ωB97M-V on a saddle from the learned potential OrbMol-v2 run on exchange reaction Ga(C₂H₅)₃(g) + In(CH₃)₃(g) → Ga(C₂H₅)₂(CH₃)(g) + In(C₂H₅)(CH₃)₂(g) (remark: not checked against measurements; DFT didn't confirm this saddle) finished: electronic energy of the singlet transition state relative to the separated reactants = -44.2 kJ mol⁻¹
r2SCAN-D4 on a saddle from the learned potential OrbMol-v2 run on protonolysis reaction TiCl₄ + CH₃C(O)OH → Ti(CH₃C(O)O)Cl₃ + HCl in the gas phase (remark: not checked against measurements; DFT didn't confirm this saddle) finished: electronic energy of the singlet transition state relative to the separated reactants = 2.5 kJ mol⁻¹
PW6B95-D3(BJ) on a saddle from the learned potential OrbMol-v2 run on the gas-phase insertion Pt(CH3)3Cp + SiCl2 → Pt(SiCl2CH3)(CH3)2Cp (remark: not checked against measurements; DFT didn't confirm this saddle) finished: electronic energy of the singlet transition state relative to the separated reactants = 74.5 kJ mol⁻¹
ωB97M-V on a saddle from the learned potential OrbMol-v2 run on gas-phase reaction PtF₆ + CH₃SH → Pt(CH₃S)F₅ + HF (remark: not checked against measurements; DFT didn't confirm this saddle; strong spin-orbit coupling is left out) finished: electronic energy of the step 1 of 2 transition state on the triplet surface relative to separated reactants = -201.9 kJ mol⁻¹
r2SCAN-D4 on a saddle from the learned potential OrbMol-v2 run on gas-phase ligand exchange Ir(acac)(cod) + SiH(CH3)3 → IrH(cod) + Si(CH3)3(OC(CH3)(CHC(CH3)(O))), acac: acetylacetonate, cod: 1,5-cyclooctadiene (remark: not checked against measurements; DFT didn't confirm this saddle) finished: relative electronic energy of the singlet TS for step 1 of 2 (separated reactants taken as zero) = 2.4 kJ mol⁻¹
PW6B95-D3(BJ) on a saddle from the learned potential OrbMol-v2 run on gas-phase reaction RhHCl₂ + H₂ → RhH₂Cl + HCl (remark: not checked against measurements; DFT didn't confirm this saddle) finished: relative electronic energy of the TS, triplet path, referenced to infinitely separated reactants = 72.0 kJ mol⁻¹
ωB97M-V on a saddle from the learned potential OrbMol-v2 run on gas-phase reaction RuCl₄ + HBr → RuBrCl₃ + HCl (remark: not checked against measurements; DFT didn't confirm this saddle; a ground state's spin is unsure) finished: electronic energy of the singlet transition state relative to the separated reactants = 53.0 kJ mol⁻¹